Simulation summary

| Compound | Symmetry | experimental value | Functional | Shear modulus [GPa] | Elastic modulus [GPa] |
|---|---|---|---|---|---|
| Ni<sub>12</sub>Mn<sub>3</sub>W | P4/mmm, no. 123 | - | DFT-r2SCAN | 104 | 267 |
| ZnGeO<sub>3</sub> ilmenite | - | - | r²SCAN+rVV10 | 67 | 180 |
| SrNb2O4 | Pbcm | - | r²SCAN+rVV10 | 82 | 212 |
| C<sub>12</sub>TeF<sub>10</sub> | P2<sub>1</sub>, no. 4 | - | DFT-r2SCAN | 3 | 7 |
| Rh<sub>12</sub>Ca<sub>2</sub>Si<sub>7</sub> | P-6, no. 174 | - | DFT-r2SCAN | 78 | 207 |
| TaTiKO<sub>5</sub> | Pnma, no. 62 | - | DFT-r2SCAN | 41 | 105 |
| CuRh<sub>3</sub>Sc<sub>4</sub> | P4/mmm, no. 123 | - | DFT-r2SCAN | 58 | 153 |
| Cu<sub>3</sub>Y<sub>2</sub>Si | P2<sub>1</sub>/m, no. 11 | - | DFT-r2SCAN | 36 | 96 |
| GaBa<sub>4</sub>SbO<sub>8</sub> | Cmmm, no. 65 | - | DFT-r2SCAN | 49 | 126 |
| Ga<sub>12</sub>IrY<sub>4</sub> | Im-3m, no. 229 | - | DFT-r2SCAN | 60 | 148 |
| IrHfNd | P4/nmm, no. 129 | - | DFT-r2SCAN | 25 | 69 |
| ReHf<sub>15</sub>O<sub>32</sub> | Cm, no. 8 | - | DFT-r2SCAN | 103 | 270 |
| Ga<sub>2</sub>Co<sub>15</sub>Y<sub>2</sub> | R-3m, no. 166 | - | DFT-r2SCAN | 62 | 164 |
| SnZrSrBaO<sub>6</sub> | P4/nmm, no. 129 | - | r²SCAN+rVV10 | 102 | 255 |
| Al35NbN36 | P3m1 | - | DFT-r2SCAN | 126 | 314 |
| LaScGe | I4/mmm | - | DFT-PBEsol | 24 | 64 |
| Sr2TcO4 | I4/mmm | - | DFT-r2SCAN | 77 | 196 |
| Ca<sub>5</sub>Si<sub>3</sub> | I4/mcm, no. 140 | - | DFT-r2SCAN | 31 | 75 |
| NaNb6Se8 | P-3 | - | DFT-r2SCAN | 51 | 127 |
| SnZrO<sub>4</sub> | Cmmm, no. 65 | - | DFT-r2SCAN | 98 | 254 |
| AuCu3-type Sn<sub>3</sub>Y | - | - | r²SCAN+rVV10 | 20 | 54 |
| Al<sub>9</sub>Nb<sub>3</sub>Ti<sub>4</sub> | P4/mmm, no. 123 | - | DFT-r2SCAN | 72 | 183 |
| GaNb<sub>4</sub>B | P4/mcc, no. 124 | - | DFT-r2SCAN | 118 | 294 |
| V5Si3 | I4/mcm | shear modulus 101 GPa, Young's modulus 257 GPa (D8m) | DFT-r2SCAN | 130 | 323 |